compound	case	theory	remark	IR band intensity per simulation cell (electric field along the surface normal) [km/mol]
bare Mo(110)	band of the symmetric stretch of H bonded to Mo and Si (mixed with the antisymmetric stretch of H bonded to Mo and Si; 2 modes per cell) at the reacting site after the step SiH3(NiPr2) → SiH3* + NiPr2*, 1.1 nm² cell	r2SCAN+rVV10	not checked against measurements; the product may have lower forms	13
OH-terminated α-cristobalite SiO$_{2}$(101) with 4.9 single Si-OH groups per nm²	band of the Si-O stretch of OH bonded to Si (one mode per cell) at the reacting site after the step O-H* + Hf(NEt2)4 → O-Hf(NEt2)3* + HNEt2, simulation cell of 1.6 nm²	r2SCAN+rVV10	not checked against measurements; the product may have lower forms	58
bare Ru(0001)	band of the antisymmetric C-H stretch of CH3 bonded to Ru and Si (2 modes per cell) at the reacting site after the step SiHMe3 → SiMe3* + H*, 1.0 nm² cell	rev-vdW-DF2	not checked against measurements; the product may have lower forms	0.0
clean Rh(111) surface	band of the symmetric Si-C stretch of CH3 bonded to Si (one mode per cell) at the reacting site after the step SiMe3(NMe2) → SiMe3* + NMe2*, simulation cell of 1.0 nm²	rev-vdW-DF2	not checked against measurements; the product may have lower forms	6.0
amorphous InGaZnO4 with 6.9 OH per nm²	band of the Mo-Cl stretch of Cl bonded to Mo (mixed with the In-O stretch of OH bonded to Ga and In; one mode per cell) at the reacting site before the step O-MoO2Cl* + H2O → O-MoO2(OH)* + HCl (earlier: MoO2Cl2 binds at O-H and loses Cl as HCl), 1.2 nm² cell	rev-vdW-DF2	not checked against measurements; one small patch, and a learned potential made the glass; less sure, as it couples to atoms that were held	2.4
β-Si$_{3}$N$_{4}$(10-10) surface terminated with 4.5 NH$_{2}$ and 4.5 NH per nm²	band of the bend of NH bonded to two Si (5 modes per cell) at the reacting site before the step N-H* + HfCl4 → N-HfCl3* + HCl, simulation cell of 1.3 nm²	PBEsol	not checked against measurements	1.9
H-saturated Ge(100)-2×1 (two H per dimer, one on each Ge)	band of the antisymmetric C-H stretch of CH3 bonded to N (one mode per cell) at the reacting site after the step Ge-H* + Hf(NEtMe)4 → Ge-NEtMe* + HfH(NEtMe)3, simulation cell of 1.3 nm²	rev-vdW-DF2	not checked against measurements; the product may have lower forms	2.2
bare Ir(111)	band of the Mo-Cl stretch of Cl bonded to Mo (one mode per cell) at the reacting site before the step MoO2Cl* → MoO2* + Cl* (earlier: MoO2Cl2 dissociates at its bond to Cl), 1.0 nm² cell	PBEsol	not checked against measurements	45
clean Si$_{0.5}$Ge$_{0.5}$(001)(2×1)	band of the antisymmetric deformation of SiH3 bonded to Si (2 modes per cell) at the reacting site after the step Si2H6(g) → Si2H5* + H* (at the two atoms of one dimer (bare Si and bare Si)), simulation cell of 2.5 nm²	rev-vdW-DF2	not checked against measurements; the product may have lower forms	51
silicon (111) surface terminated with one CH$_{3}$ group per outermost atom	band of the symmetric C-H stretch of CH3 bonded to Si (9 modes per cell), simulation cell of 1.2 nm²	r2SCAN+rVV10	not checked against measurements	29
clean (-111) surface of ZrO$_{2}$ in the monoclinic phase	band of the rock of CH3 bonded to Si (mixed with the antisymmetric Si-C stretch of CH3 bonded to Si; the lower in wavenumber of 2 such; 2 modes per cell) at the reacting site after the step SiMe3(NMe2) → SiMe3* + NMe2*, simulation cell of 1.3 nm²	rev-vdW-DF2	not checked against measurements; the product may have lower forms	0.7
AlN(10-10) with 1 ML NH$_{2}$ atop surface Al and 1 ML H atop surface N (one per site)	band of the symmetric N-H stretch of weakly hydrogen-bonded NH2 bonded to Al (2 modes per cell) at the reacting site after the step N-H* + N-Hf(NH2)3* → (N)2Hf(NH2)2* + NH3 (earlier: HfCl4 binds at N-H and loses Cl as HCl, then NH3 replaces the grafted group's Cl with NH2, releasing HCl (three times)), simulation cell of 0.9 nm²	r2SCAN+rVV10	not checked against measurements; the product may have lower forms	0.0